We ran r2SCAN+rVV10 on the etch step (*O)3SiF + HF(g) → (*O)2SiF2 + *OH (HF breaking the Si-O back bond) on α-cristobalite SiO2(101) surface with 4.9 NH2 groups per nm² (supercell cross-section 1.63 nm²) (remark: the surface is metastable, as it has a lower form) and found that its zero-point energy term ΔZPE in the reaction barrier from the adsorbed state is -0.07 eV, its ΔE_ZPE of the transition state vs. separated reactants is 0.01 eV, its ZPE correction to E_ads (before reaction) is 0.08 eV and its zero-point energy correction to the reaction energy relative to the separated reactants is 0.10 eV.